DFT results

1. monoclinic Pb2Ge2Se3Te3 (Cm), +1.5% uniaxial strain along [010]: LDA a-axis length 18.74 Å, b lattice parameter 4.116 Å, cell parameter along the c axis 7.042 Å, density 7.429 g cm⁻³, mean nearest-neighbour distance 2.755 Å, distance from tellurium to the closest atom in its first coordination shell 2.753 Å
2. rhombohedral Rh3Pd2Ni2 (R3m): MACE-MPA-0 (machine-learned potential) G_VRH 95.85 GPa, E_VRH 249.7 GPa, elastic stiffness constant C11 366.1 GPa, elastic stiffness constant C12 148.1 GPa, elastic stiffness constant C13 125.4 GPa, elastic stiffness constant C33 368.7 GPa
3. WMoS4, two-dimensional structure, +1.5% uniaxial strain in its plane, at right angles to a shortest lattice vector, other dimensions held: Stillinger-Weber (force field) energy difference ΔE with respect to the unstrained lattice 2.254 meV/atom, 2D uniaxial stress σ (positive in tension) 1.688 N/m
4. cubic ZrZn3 (Fm-3m): PBEsol electronic density of states near the Fermi level (within about 0.2 eV) 0.331 states/eV per atom, mean Fermi speed 5.133 10⁵ m/s
5. cubic Co3PbC (Pm-3m): PBE electronic density of states near the Fermi level (within about 0.2 eV) 0.772 states/eV per atom, spin polarisation in the vicinity of the Fermi level -22.24 %, G_VRH 75.21 GPa, E_VRH 198.2 GPa, elastic stiffness constant C11 301.6 GPa, elastic stiffness constant C12 121.0 GPa
6. cubic PtCoSi (F-43m): PET-OMat-S (machine-learned potential) volume 14 Å³/atom
7. cubic selenium (Pm-3m): r2SCAN+rVV10 electronic density of states near the Fermi level (within about 0.2 eV) 0.482 states/eV per atom, mean Fermi speed 16.15 10⁵ m/s
8. cubic TiTaRuCu (F-43m), at 6 GPa: optB88-vdW electronic density of states near the Fermi level (within about 0.2 eV) 0.801 states/eV per atom, mean Fermi speed 2.720 10⁵ m/s
9. tetragonal LaYGa2O6 (P4/mmm): PBEsol a-axis length 3.828 Å, cell parameter along the c axis 7.649 Å, density 6.865 g cm⁻³, mean nearest-neighbour distance 2.063 Å, distance from oxygen to the closest atom in its first coordination shell 1.887 Å, maximum first-shell O–neighbour separation r_max 1.937 Å
10. tetragonal InAlN2 (I41/amd), at 9 GPa: PBE volume 10 Å³/atom
11. Rb (Im-3m): rev-vdW-DF2 B0 5 GPa; vs lab value: bulk modulus = 2.5 GPa (bcc)
12. tetragonal BaSrW2O8 (I-4): WC hole effective mass (harmonic mean over directions) 2.597 m₀